First-principles data

According to r2SCAN ΔSCF on r2SCAN+rVV10 geometries, a surface W atom (bonded to 10 W, and to 2 O and Mo of the adsorbate; 0.1 Å above the adsorbate-free surface's top heavy atom) beside intact adsorbed MoO2Cl2 on bare W(110) (coverage 0.88 per nm²) (remark: its lab check passed, but had no case like this; partly dissociated, with a bond stretched by over 18%; at best metastable, as a reacted form is lower) has a W 4f7/2 core-level binding energy relative to E_F (calibrated against one experimental peak) of 31.62 eV, a W 4f7/2 relative binding energy (substrate line set to zero) of 0.23 eV, an initial-state term of ΔE_B(W 4f7/2) relative to the substrate line of 0.38 eV and a final-state term of ΔE_B(W 4f7/2) relative to the substrate peak of -0.15 eV.